Computed values

compound	symmetry	method	mean atomic volume [Å^3/atom]
AgMn4AsTe3	Pmm2	r2SCAN+rVV10	25.8